Simulation summary

We ran PBEsol on Sr2HfZrO6 [P4/mmm] (at 6 GPa) and found that its G_Hill is 107.4 GPa, its polycrystalline Young's modulus (Hill) is 272.4 GPa, its elastic stiffness c11 is 330.8 GPa, its elastic stiffness c12 is 168.8 GPa and its elastic stiffness c13 is 87.50 GPa.

When ordered BiTe₀.₅Se₀.₅ [P3m1] is calculated with SevenNet-0+D3(BJ) (machine-learned potential), the G_Hill is 14.05 GPa, the polycrystalline Young's modulus (Hill) is 38.15 GPa, the elastic stiffness c11 is 65.35 GPa, the elastic stiffness c12 is 31.53 GPa, the elastic stiffness c13 is 37.77 GPa and the elastic stiffness c33 is 58.06 GPa.